Calculated properties

formula	symmetry	case	method	remark	result
SnSiO4	Pmn21, orthorhombic	+2.4% biaxial strain in the (001) plane, other dimensions held	DFT-PBE	-	strain energy 17.02 meV per atom; average in-plane stress (tensile positive) 10.98 GPa
FePdB2	Amm2, orthorhombic	-	DFT-r2SCAN	doubtful: it includes the strain energy of another functional's geometry	formation energy from the elements -0.05 eV atom⁻¹
Hf3VCN3	Amm2, orthorhombic	+4.5% shear strain between [010] and [001]	LAK	-	density of states within about 0.2 eV of the Fermi energy 0.278 states/eV per atom; spin polarization around the Fermi energy 19.40 %; maximum local spin moment 1.920 μ_B
HgSbS2	P3m1, trigonal	-	DFT-PBE	-	formation energy from the elements 0.06 eV atom⁻¹
C15 ScAl2	-	-	DFT-PBE	-	atomic volume 18.2 A^3/atom
MgZn	Pmma, orthorhombic	-	BLYP	-	density of states within about 0.2 eV of the Fermi energy 0.296 states/eV per atom; avg. Fermi velocity v_F 9.739 10⁵ m/s
La2ScAlO6	I4/m	-0.8% biaxial strain in the (001) plane	DFT-PBEsol	-	out-of-plane strain ε_⊥ for the (001) orientation 0.531 %
InGaSc2N4	P3m1, trigonal	P3m1 order with 10% unlike pairs	rSCAN	doubtful: it includes the strain energy of another functional's geometry	configurational energy relative to the ordered P3m1 structure containing 20% unlike pairs -8.602 meV per atom